| formula | case | method | remark | log10 of the equilibrium fractional coverage by the intact molecule at 250 °C, ignoring reactions |
|---|---|---|---|---|
| a-SiO2 with an OH site density of 4.1 sites/nm² | Mo(CO)6 adsorbed on a full inhibitor layer of 2,2,6,6-tetramethyl-3,5-heptanedione (enol) (bound by Hthd + OH* → C11H19O2* + H2O; 1.4 per nm²), 1.45 nm² slab cell, gas phase at 10 Pa | transition-state theory on ωB97M-V//r2SCAN+rVV10 | not checked against measurements; one patch of a glass that a learned potential made; the reference layer relaxed to a lower form; the slab has a lower form; with estimated vibrations | -7.1 |